Relaxed structures from a DFT study of these cases:
- H2 adsorbed on hydroxylated monoclinic ZrO2(-111), with 4.5 bridging OH per nm², carrying the product of Ru(acac)2(CO)2 → Ru(acac)(CO)2* + acac*
- the reaction Ru(acac)(CO)2* + H2 → RuH(CO)2* + Hacac on hydroxylated monoclinic ZrO2(-111), with 4.5 bridging OH per nm², carrying the product of Ru(acac)2(CO)2 → Ru(acac)(CO)2* + acac*

They can include metastable forms and reference structures, such as a clean host or a free molecule. Learned potentials proposed many of the starting structures, and made any amorphous part.

A slab (C12H28O84RuZr36), relaxed in r2SCAN+rVV10 with the first 45 atoms held:
161
Lattice="11.9703 0 0 -4.9808 11.1149 0 0 0 30" pbc="T T F"
H 0.136 2.003 6.001
H 6.455 5.707 6.001
H 0.808 9.414 6
H 7.439 2.71 6.131
H 1.79 6.416 6.131
H -3.862 10.115 6.135
O -0.314 2.757 6.399
O 6.005 6.461 6.4
O 0.357 10.167 6.4
O 7.946 3.331 6.665
O 2.297 7.037 6.664
O -3.355 10.739 6.665
O 10.665 0.424 7.316
O 5.014 4.129 7.315
O -0.636 7.834 7.316
O 4.15 0.677 7.63
O 8.146 0.699 7.563
Zr 9.684 2.355 7.648
O -1.501 4.382 7.631
O 2.496 4.404 7.561
Zr 4.033 6.059 7.648
O -3.154 8.109 7.562
O 4.819 8.087 7.63
Zr -1.617 9.764 7.648
Zr 3.741 2.632 8.046
Zr -1.91 6.337 8.046
Zr 4.411 10.042 8.046
Zr 6.226 0.108 8.101
Zr 0.575 3.813 8.1
Zr 6.894 7.518 8.101
O 1.75 2.014 8.175
O 8.07 5.719 8.178
O 2.42 9.424 8.178
Zr 0.501 0.4 8.405
Zr 6.821 4.106 8.405
Zr 1.17 7.811 8.405
O 5.89 2.14 8.743
O 0.24 5.845 8.743
O 6.559 9.55 8.743
O -0.659 2.231 9.026
O 5.661 5.936 9.027
O 0.01 9.641 9.027
O 8.57 3.07 9.241
O 2.919 6.775 9.241
O -2.731 10.48 9.241
O 3.806 3.02 9.993
O -1.849 6.718 9.985
O 4.477 10.443 9.98
O 6.685 0.213 10.317
O 1.037 3.907 10.317
O 7.35 7.59 10.311
O 0.239 0.317 10.548
O 6.573 4.019 10.549
O 0.904 7.724 10.544
Zr -0.085 5.739 10.846
Zr 5.551 2.04 10.851
Zr 6.217 9.448 10.866
O 4.244 0.47 11.01
O -1.414 4.174 10.994
O 4.91 7.877 10.995
Zr -0.27 2.342 11.16
Zr 6.038 6.046 11.163
Zr 2.965 7.271 11.247
Zr 0.384 9.765 11.176
Zr 8.631 3.566 11.273
Zr -2.681 10.955 11.259
O 4.09 5.441 11.41
O -1.548 9.123 11.423
O 9.746 1.745 11.455
Zr 8.448 0.148 11.566
Zr 2.786 3.871 11.59
Zr -2.877 7.558 11.571
O 1.815 1.873 11.842
O 8.1 5.576 11.898
O 2.432 9.303 11.85
O 7.295 1.992 12.139
O 1.659 5.703 12.106
O -4.001 9.379 12.073
O -1.122 6.567 12.447
O 4.584 2.927 12.472
O 5.179 10.279 12.46
O -0.169 2.926 13.144
O 6.098 6.542 13.183
O 0.438 10.299 13.215
O 3.344 7.396 13.369
O -2.304 11 13.386
O 8.955 3.681 13.472
O 8.107 0.054 13.665
O 2.451 3.765 13.697
O -3.185 7.478 13.685
O 0.214 0.192 14.023
Zr 1.564 1.738 13.966
Zr 7.835 5.498 14.041
Zr 2.206 9.194 13.998
O 0.913 7.597 14.175
Zr 7.763 2.02 14.255
Zr 2.118 5.824 14.299
Zr -3.603 9.494 14.278
Zr 4.547 3.327 14.429
O 6.616 3.878 14.408
Zr -1.067 6.984 14.385
Zr 5.258 10.759 14.46
O 9.725 1.703 14.807
Zr -1.211 3.609 14.766
O 4.166 5.293 14.763
Zr 4.968 7.314 14.753
O 6.47 8.939 14.791
O 0.207 5.232 14.86
O -1.487 8.927 14.935
Zr -0.701 10.875 14.861
O 5.795 1.587 15.008
O 3.336 1.706 14.998
O -2.338 5.469 15.119
O 3.996 9.209 15.103
O 0.465 2.434 15.641
O 6.675 6.364 15.729
O 1.153 9.904 15.685
O 2.966 6.918 16.007
O -2.929 10.566 15.987
H -0.024 1.723 16.107
H 1.729 10.527 16.172
H 1.489 0.136 16.364
O 7.687 0.882 16.434
H 7.193 6.867 16.362
H 2.501 7.674 16.387
O 11.006 0.269 16.592
O 10.403 3.341 16.946
H 8.457 1.044 16.997
Ru 6.085 2.003 17.042
H 1.516 3.751 16.986
O 4.39 3.195 17.064
O 4.678 0.375 17.181
C 7.114 3.521 17.176
O 7.702 4.467 17.455
H 2.73 4.964 17.495
C 10.448 0.312 17.735
C 3.313 2.919 17.698
C 2.288 3.996 17.73
H 4.376 9.616 17.664
H -1.685 9.523 17.941
C 3.692 0.49 18.018
C 10.266 2.857 18.096
H 1.37 9.092 18.08
C 3.06 1.687 18.326
C 5.093 10.099 18.336
H 5.977 9.458 18.365
C 10.16 1.484 18.456
H 1.788 4.02 18.7
H 1.7 8.799 18.681
C -1.712 10.33 18.671
H -1.948 4.849 18.838
C 6.345 1.912 18.87
H 2.193 1.635 18.972
H -2.704 10.403 19.113
C 10.171 3.847 19.233
H 4.659 10.182 19.33
H 9.841 1.321 19.479
H -0.987 10.103 19.46
H -0.869 3.82 19.809
H 9.363 3.589 19.918
O 6.546 1.801 19.998

A slab (C12H28O84RuZr36), relaxed in r2SCAN+rVV10 with the first 45 atoms held:
161
Lattice="11.9703 0 0 -4.9808 11.1149 0 0 0 30" pbc="T T F"
H 0.136 2.003 6.001
H 6.455 5.707 6.001
H 0.808 9.414 6
H 7.439 2.71 6.131
H 1.79 6.416 6.131
H -3.862 10.115 6.135
O -0.314 2.757 6.399
O 6.005 6.461 6.4
O 0.357 10.167 6.4
O 7.946 3.331 6.665
O 2.297 7.037 6.664
O -3.355 10.739 6.665
O 10.665 0.424 7.316
O 5.014 4.129 7.315
O -0.636 7.834 7.316
O 4.15 0.677 7.63
O 8.146 0.699 7.563
Zr 9.684 2.355 7.648
O -1.501 4.382 7.631
O 2.496 4.404 7.561
Zr 4.033 6.059 7.648
O -3.154 8.109 7.562
O 4.819 8.087 7.63
Zr -1.617 9.764 7.648
Zr 3.741 2.632 8.046
Zr -1.91 6.337 8.046
Zr 4.411 10.042 8.046
Zr 6.226 0.108 8.101
Zr 0.575 3.813 8.1
Zr 6.894 7.518 8.101
O 1.75 2.014 8.175
O 8.07 5.719 8.178
O 2.42 9.424 8.178
Zr 0.501 0.4 8.405
Zr 6.821 4.106 8.405
Zr 1.17 7.811 8.405
O 5.89 2.14 8.743
O 0.24 5.845 8.743
O 6.559 9.55 8.743
O -0.659 2.231 9.026
O 5.661 5.936 9.027
O 0.01 9.641 9.027
O 8.57 3.07 9.241
O 2.919 6.775 9.241
O -2.731 10.48 9.241
O 3.806 3.02 9.992
O -1.849 6.718 9.985
O 4.477 10.444 9.98
O 6.684 0.213 10.317
O 1.037 3.907 10.316
O 7.35 7.59 10.311
O 0.239 0.317 10.548
O 6.573 4.019 10.549
O 0.904 7.724 10.544
Zr -0.086 5.739 10.846
Zr 5.551 2.04 10.851
Zr 6.217 9.448 10.866
O 4.244 0.47 11.011
O -1.414 4.174 10.993
O 4.91 7.877 10.995
Zr -0.27 2.342 11.16
Zr 6.038 6.046 11.163
Zr 2.965 7.272 11.248
Zr 0.384 9.765 11.176
Zr 8.631 3.566 11.273
Zr -2.681 10.955 11.26
O 4.09 5.441 11.41
O -1.548 9.123 11.423
O 9.746 1.745 11.455
Zr 8.447 0.148 11.565
Zr 2.786 3.871 11.59
Zr -2.877 7.558 11.571
O 1.815 1.873 11.841
O 8.099 5.576 11.898
O 2.432 9.303 11.851
O 7.295 1.992 12.138
O 1.659 5.703 12.105
O -4.001 9.379 12.072
O -1.123 6.566 12.447
O 4.584 2.927 12.471
O 5.179 10.279 12.459
O -0.168 2.927 13.144
O 6.098 6.544 13.183
O 0.439 10.3 13.217
O 3.345 7.397 13.369
O -2.304 10.999 13.386
O 8.956 3.681 13.472
O 8.107 0.055 13.665
O 2.452 3.766 13.697
O -3.185 7.477 13.684
O 0.214 0.192 14.021
Zr 1.565 1.737 13.966
Zr 7.836 5.498 14.04
Zr 2.205 9.195 14
O 0.912 7.597 14.169
Zr 7.762 2.02 14.255
Zr 2.117 5.824 14.298
Zr -3.603 9.493 14.278
Zr 4.547 3.328 14.429
O 6.615 3.878 14.402
Zr -1.067 6.984 14.384
Zr 5.258 10.76 14.46
Zr 4.968 7.317 14.75
O 9.725 1.704 14.809
Zr -1.211 3.609 14.766
O 4.165 5.295 14.768
O 6.469 8.94 14.787
O 0.207 5.233 14.861
O -1.489 8.927 14.933
Zr -0.7 10.874 14.862
O 5.796 1.589 15.007
O 3.337 1.705 14.996
O -2.337 5.468 15.119
O 3.996 9.211 15.104
O 0.466 2.433 15.639
O 6.672 6.361 15.727
O 1.148 9.895 15.689
O 2.961 6.921 16.008
O -2.929 10.566 15.987
H -0.023 1.721 16.105
H 1.714 10.507 16.197
H 1.486 0.133 16.368
O 7.686 0.888 16.44
H 7.183 6.839 16.386
H 2.494 7.679 16.38
O 11.01 0.269 16.589
O 10.41 3.341 16.948
H 8.458 1.056 16.999
Ru 6.084 2.014 17.039
H 1.499 3.728 16.995
O 4.384 3.2 17.057
O 4.683 0.385 17.179
C 7.119 3.529 17.164
O 7.724 4.465 17.439
H 2.707 4.96 17.477
C 10.455 0.31 17.733
C 3.31 2.922 17.696
C 2.277 3.991 17.727
H 4.382 9.615 17.662
H -1.694 9.534 17.934
C 3.701 0.496 18.021
C 10.275 2.855 18.097
H 5.03 5.869 18.059
C 3.066 1.69 18.332
C 5.101 10.097 18.333
H 5.984 9.454 18.356
C 10.171 1.482 18.456
H 1.79 4.023 18.703
C -1.695 10.333 18.673
H -1.907 4.85 18.842
H 5.142 6.034 18.776
C 6.339 1.944 18.869
H 2.203 1.638 18.982
H -2.674 10.407 19.143
C 10.178 3.843 19.236
H 4.671 10.178 19.329
H -0.95 10.092 19.439
H 9.855 1.319 19.48
H -0.881 3.79 19.838
H 9.343 3.603 19.896
O 6.541 1.855 19.998

A slab (C12H26O84RuZr36), relaxed in r2SCAN+rVV10 with the first 45 atoms held:
159
Lattice="11.9703 0 0 -4.9808 11.1149 0 0 0 30" pbc="T T F"
H 0.136 2.003 6.001
H 6.455 5.707 6.001
H 0.808 9.414 6
H 7.439 2.71 6.131
H 1.79 6.416 6.131
H -3.862 10.115 6.135
O -0.314 2.757 6.399
O 6.005 6.461 6.4
O 0.357 10.167 6.4
O 7.946 3.331 6.665
O 2.297 7.037 6.664
O -3.355 10.739 6.665
O 10.665 0.424 7.316
O 5.014 4.129 7.315
O -0.636 7.834 7.316
O 4.15 0.677 7.63
O 8.146 0.699 7.563
Zr 9.684 2.355 7.648
O -1.501 4.382 7.631
O 2.496 4.404 7.561
Zr 4.033 6.059 7.648
O -3.154 8.109 7.562
O 4.819 8.087 7.63
Zr -1.617 9.764 7.648
Zr 3.741 2.632 8.046
Zr -1.91 6.337 8.046
Zr 4.411 10.042 8.046
Zr 6.226 0.108 8.101
Zr 0.575 3.813 8.1
Zr 6.894 7.518 8.101
O 1.75 2.014 8.175
O 8.07 5.719 8.178
O 2.42 9.424 8.178
Zr 0.501 0.4 8.405
Zr 6.821 4.106 8.405
Zr 1.17 7.811 8.405
O 5.89 2.14 8.743
O 0.24 5.845 8.743
O 6.559 9.55 8.743
O -0.659 2.231 9.026
O 5.661 5.936 9.027
O 0.01 9.641 9.027
O 8.57 3.07 9.241
O 2.919 6.775 9.241
O -2.731 10.48 9.241
O 3.806 3.02 9.992
O -1.849 6.719 9.985
O 4.477 10.444 9.98
O 6.685 0.213 10.317
O 1.037 3.907 10.316
O 7.35 7.59 10.311
O 0.239 0.317 10.548
O 6.573 4.019 10.549
O 0.904 7.724 10.544
Zr -0.085 5.739 10.846
Zr 5.551 2.04 10.851
Zr 6.217 9.448 10.866
O 4.244 0.47 11.011
O -1.414 4.174 10.993
O 4.91 7.877 10.994
Zr -0.27 2.342 11.16
Zr 6.038 6.046 11.163
Zr 2.965 7.272 11.247
Zr 0.384 9.765 11.175
Zr 8.631 3.565 11.272
Zr -2.681 10.955 11.26
O 4.09 5.441 11.41
O -1.548 9.123 11.424
O 9.746 1.745 11.455
Zr 8.447 0.148 11.565
Zr 2.786 3.871 11.59
Zr -2.877 7.558 11.571
O 1.815 1.873 11.842
O 8.099 5.576 11.898
O 2.432 9.303 11.85
O 7.295 1.992 12.139
O 1.659 5.702 12.105
O -4.001 9.379 12.071
O -1.124 6.566 12.447
O 4.584 2.928 12.472
O 5.179 10.279 12.46
O -0.168 2.928 13.143
O 6.097 6.543 13.182
O 0.441 10.302 13.217
O 3.345 7.396 13.368
O -2.304 10.999 13.387
O 8.955 3.681 13.472
O 8.108 0.054 13.665
O 2.452 3.766 13.698
O -3.185 7.478 13.685
O 0.213 0.193 14.02
Zr 1.565 1.738 13.967
Zr 7.835 5.498 14.041
Zr 2.206 9.195 13.999
O 0.911 7.598 14.166
Zr 7.763 2.02 14.255
Zr 2.116 5.824 14.297
Zr -3.603 9.494 14.278
Zr 4.547 3.328 14.43
O 6.615 3.879 14.408
Zr -1.067 6.985 14.383
Zr 5.258 10.759 14.459
O 9.726 1.704 14.809
Zr -1.211 3.61 14.765
O 4.164 5.295 14.767
Zr 4.968 7.313 14.751
O 6.47 8.939 14.79
O 0.206 5.234 14.86
O -1.489 8.928 14.935
Zr -0.697 10.874 14.86
O 5.796 1.588 15.007
O 3.338 1.705 14.996
O -2.338 5.469 15.118
O 3.997 9.209 15.104
O 0.466 2.437 15.639
O 6.675 6.365 15.73
O 1.15 9.893 15.688
O 2.955 6.922 16.006
O -2.941 10.562 15.99
H -0.021 1.726 16.108
H 1.717 10.504 16.196
H 1.464 0.121 16.37
O 7.688 0.884 16.436
H 7.195 6.883 16.351
H 2.485 7.68 16.374
O 11.012 0.272 16.592
O 10.407 3.344 16.948
H 8.46 1.055 16.994
Ru 6.085 2.006 17.039
H 1.514 3.749 16.989
O 4.388 3.196 17.06
O 4.679 0.379 17.174
C 7.114 3.524 17.174
O 7.707 4.467 17.454
H 2.728 4.963 17.495
C 10.455 0.314 17.736
C 3.313 2.919 17.696
C 2.287 3.995 17.731
H 4.372 9.625 17.665
H -1.696 9.528 17.928
C 3.696 0.491 18.015
C 10.272 2.859 18.097
C 3.063 1.686 18.326
C 5.097 10.102 18.334
H 5.977 9.455 18.354
C 10.17 1.486 18.458
H 1.79 4.018 18.702
C -1.702 10.328 18.666
H -1.925 4.853 18.841
C 6.34 1.921 18.869
H 2.199 1.634 18.975
H -2.683 10.403 19.131
C 10.174 3.848 19.235
H 4.67 10.184 19.332
H -0.96 10.09 19.436
H 9.853 1.323 19.482
H -0.879 3.806 19.829
H 9.348 3.601 19.904
O 6.538 1.816 19.997

A slab (C7H20O82RuZr36), relaxed in r2SCAN+rVV10 with the first 45 atoms held:
146
Lattice="11.9703 0 0 -4.9808 11.1149 0 0 0 30" pbc="T T F"
H 0.136 2.003 6.001
H 6.455 5.707 6.001
H 0.808 9.414 6
H 7.439 2.71 6.131
H 1.79 6.416 6.131
H -3.862 10.115 6.135
O -0.314 2.757 6.399
O 6.005 6.461 6.4
O 0.357 10.167 6.4
O 7.946 3.331 6.665
O 2.297 7.037 6.664
O -3.355 10.739 6.665
O 10.665 0.424 7.316
O 5.014 4.129 7.315
O -0.636 7.834 7.316
O 4.15 0.677 7.63
O 8.146 0.699 7.563
Zr 9.684 2.355 7.648
O -1.501 4.382 7.631
O 2.496 4.404 7.561
Zr 4.033 6.059 7.648
O -3.154 8.109 7.562
O 4.819 8.087 7.63
Zr -1.617 9.764 7.648
Zr 3.741 2.632 8.046
Zr -1.91 6.337 8.046
Zr 4.411 10.042 8.046
Zr 6.226 0.108 8.101
Zr 0.575 3.813 8.1
Zr 6.894 7.518 8.101
O 1.75 2.014 8.175
O 8.07 5.719 8.178
O 2.42 9.424 8.178
Zr 0.501 0.4 8.405
Zr 6.821 4.106 8.405
Zr 1.17 7.811 8.405
O 5.89 2.14 8.743
O 0.24 5.845 8.743
O 6.559 9.55 8.743
O -0.659 2.231 9.026
O 5.661 5.936 9.027
O 0.01 9.641 9.027
O 8.57 3.07 9.241
O 2.919 6.775 9.241
O -2.731 10.48 9.241
O 3.793 3.014 9.977
O -1.855 6.709 9.988
O 4.48 10.439 9.989
O 6.69 0.199 10.314
O 1.025 3.899 10.309
O 7.353 7.606 10.328
O 0.243 0.319 10.547
O 6.569 4.017 10.545
O 0.905 7.717 10.544
Zr 5.563 2.029 10.835
Zr -0.09 5.734 10.843
Zr 6.215 9.458 10.877
O 4.253 0.466 11.021
O -1.405 4.163 11.042
O 4.916 7.877 11.007
Zr -0.271 2.333 11.181
Zr 6.04 6.045 11.164
Zr 2.972 7.258 11.248
Zr 0.394 9.746 11.161
Zr 8.625 3.552 11.281
Zr -2.678 10.977 11.261
O 4.089 5.434 11.405
O -1.565 9.14 11.419
O 9.747 1.735 11.453
Zr 8.445 0.145 11.588
Zr 2.768 3.862 11.563
Zr -2.877 7.572 11.579
O 2.464 9.285 11.841
O 1.793 1.88 11.873
O 8.097 5.564 11.895
O 7.294 1.987 12.122
O 1.653 5.689 12.109
O -3.992 9.418 12.108
O 4.548 2.93 12.397
O -1.12 6.58 12.435
O 5.198 10.299 12.484
O -0.176 2.841 13.206
O 6.085 6.526 13.189
O 0.439 10.153 13.182
O 2.693 0.004 13.426
O 3.346 7.373 13.376
O 8.944 3.658 13.489
O 8.075 0.038 13.687
O 2.456 3.737 13.692
O -3.216 7.461 13.673
Zr 7.834 5.487 14.037
Zr 2.219 9.161 13.987
O 0.233 0.195 14.125
Zr 1.543 1.778 14.062
O 0.926 7.561 14.231
Zr 7.707 2.025 14.297
Zr 4.538 3.354 14.329
Zr 2.111 5.811 14.324
Zr -3.609 9.494 14.3
O 6.597 3.855 14.392
Zr -1.067 6.943 14.371
Zr 5.25 10.763 14.494
O 5.638 1.442 14.609
O 9.659 1.663 14.84
Zr -1.25 3.585 14.817
O 0.19 5.185 14.82
O 4.173 5.283 14.767
Zr 4.977 7.3 14.769
O -1.492 8.882 14.834
O 6.492 8.929 14.827
Zr -0.71 10.802 14.79
O -2.351 5.465 15.119
O 4.011 9.194 15.1
O 3.358 1.839 15.336
O 0.429 2.448 15.715
O 6.71 6.347 15.722
O 1.177 9.877 15.692
O 2.988 6.897 16.009
O -2.773 10.526 15.995
H -0.03 1.759 16.234
H 1.656 10.555 16.194
H 7.212 6.853 16.367
H 2.516 7.641 16.402
H 1.772 0.125 16.473
O 7.226 1.472 16.483
Ru 5.129 1.811 16.603
O 10.843 0.27 16.677
H 4.839 0.196 16.772
O 10.222 3.346 16.904
C 5.472 3.67 17.038
H 7.824 1.597 17.234
H 4.045 9.649 17.566
C 10.125 0.336 17.721
O 5.677 4.607 17.664
C 9.809 2.878 18.002
C 4.691 10.139 18.301
C 9.716 1.521 18.377
C 4.53 1.728 18.357
H 5.557 9.488 18.436
H 8.451 4.425 18.53
C 9.306 3.91 18.977
H -1.886 4.661 19.121
H 4.155 10.244 19.242
H 9.248 1.36 19.34
O 4.139 1.624 19.432
H 9.015 3.492 19.938

A slab (C7H20O82RuZr36), relaxed in r2SCAN+rVV10 with the first 45 atoms held:
146
Lattice="11.9703 0 0 -4.9808 11.1149 0 0 0 30" pbc="T T F"
H 0.136 2.003 6.001
H 6.455 5.707 6.001
H 0.808 9.414 6
H 7.439 2.71 6.131
H 1.79 6.416 6.131
H -3.862 10.115 6.135
O -0.314 2.757 6.399
O 6.005 6.461 6.4
O 0.357 10.167 6.4
O 7.946 3.331 6.665
O 2.297 7.037 6.664
O -3.355 10.739 6.665
O 10.665 0.424 7.316
O 5.014 4.129 7.315
O -0.636 7.834 7.316
O 4.15 0.677 7.63
O 8.146 0.699 7.563
Zr 9.684 2.355 7.648
O -1.501 4.382 7.631
O 2.496 4.404 7.561
Zr 4.033 6.059 7.648
O -3.154 8.109 7.562
O 4.819 8.087 7.63
Zr -1.617 9.764 7.648
Zr 3.741 2.632 8.046
Zr -1.91 6.337 8.046
Zr 4.411 10.042 8.046
Zr 6.226 0.108 8.101
Zr 0.575 3.813 8.1
Zr 6.894 7.518 8.101
O 1.75 2.014 8.175
O 8.07 5.719 8.178
O 2.42 9.424 8.178
Zr 0.501 0.4 8.405
Zr 6.821 4.106 8.405
Zr 1.17 7.811 8.405
O 5.89 2.14 8.743
O 0.24 5.845 8.743
O 6.559 9.55 8.743
O -0.659 2.231 9.026
O 5.661 5.936 9.027
O 0.01 9.641 9.027
O 8.57 3.07 9.241
O 2.919 6.775 9.241
O -2.731 10.48 9.241
O 3.793 3.014 9.977
O -1.855 6.709 9.988
O 4.479 10.439 9.989
O 6.69 0.199 10.314
O 1.025 3.899 10.309
O 7.353 7.606 10.328
O 0.243 0.319 10.547
O 6.569 4.017 10.545
O 0.905 7.717 10.544
Zr 5.563 2.029 10.836
Zr -0.09 5.734 10.843
Zr 6.215 9.458 10.876
O 4.253 0.466 11.022
O -1.405 4.163 11.042
O 4.916 7.877 11.007
Zr -0.271 2.333 11.181
Zr 6.04 6.044 11.164
Zr 2.972 7.258 11.248
Zr 0.394 9.745 11.161
Zr 8.625 3.552 11.281
Zr -2.678 10.977 11.261
O 4.089 5.434 11.406
O -1.565 9.139 11.42
O 9.748 1.735 11.453
Zr 8.445 0.146 11.588
Zr 2.768 3.862 11.563
Zr -2.877 7.572 11.579
O 2.464 9.285 11.841
O 1.793 1.88 11.873
O 8.097 5.564 11.896
O 7.294 1.987 12.122
O 1.653 5.69 12.109
O -3.992 9.418 12.107
O 4.548 2.931 12.397
O -1.12 6.58 12.435
O 5.197 10.299 12.484
O -0.176 2.841 13.205
O 6.085 6.525 13.189
O 0.439 10.154 13.182
O 2.693 0.003 13.425
O 3.346 7.373 13.376
O 8.944 3.658 13.49
O 8.076 0.038 13.687
O 2.456 3.738 13.692
O -3.216 7.461 13.673
Zr 7.834 5.487 14.038
Zr 2.219 9.161 13.987
O 0.232 0.195 14.123
Zr 1.542 1.778 14.062
O 0.926 7.561 14.23
Zr 7.707 2.025 14.298
Zr 4.538 3.354 14.329
Zr 2.111 5.811 14.324
Zr -3.609 9.494 14.3
O 6.597 3.855 14.395
Zr -1.067 6.943 14.371
Zr 5.25 10.763 14.493
O 5.639 1.441 14.61
O 9.659 1.663 14.842
Zr -1.25 3.586 14.816
O 0.191 5.186 14.821
O 4.173 5.283 14.768
Zr 4.977 7.3 14.768
O -1.491 8.882 14.835
O 6.492 8.929 14.827
Zr -0.709 10.802 14.788
O -2.35 5.465 15.119
O 4.011 9.194 15.101
O 3.358 1.839 15.334
O 0.429 2.447 15.715
O 6.71 6.347 15.722
O 1.177 9.876 15.692
O 2.987 6.898 16.009
O -2.777 10.526 15.995
H -0.031 1.758 16.232
H 1.657 10.551 16.197
H 7.212 6.859 16.362
H 2.514 7.642 16.401
H 1.767 0.124 16.473
O 7.226 1.478 16.485
Ru 5.125 1.811 16.602
O 10.847 0.272 16.677
H 4.84 0.196 16.772
O 10.227 3.35 16.904
C 5.467 3.671 17.036
H 7.825 1.606 17.234
H 4.106 9.619 17.548
C 10.129 0.339 17.721
O 5.675 4.606 17.662
C 9.822 2.882 18.006
C 4.699 10.142 18.305
C 9.722 1.524 18.378
C 4.509 1.729 18.351
H 8.528 4.484 18.534
H 5.576 9.52 18.498
C 9.344 3.917 18.99
H -1.814 4.623 19.17
H 4.115 10.25 19.216
H 9.256 1.363 19.342
O 4.098 1.629 19.418
H 9.012 3.494 19.935
